First-principles data

## amorphous InGaZnO4 with 6.9 OH per nm², Cl atom (in Cl2Ga; bonded to Ga; one of 2 alike) of reacted GaCl3 (split into Cl2Ga (on O) and Cl (on Zn)), coverage 0.86 per nm²
r2SCAN+rVV10 results
remark: one small patch, and a learned potential made the glass; the surface is metastable, as it has a lower form; other products may be lower
Cl–Ga bond length: 2.12 Å
height h above the top non-H atom of the adsorbate-free slab: 2.4 Å